Simulation summary

With PBEsol, we obtain for orthorhombic Na₂CdGeS₄ (space group Pmn2₁, No. 31) a m_e* of 0.26 m₀.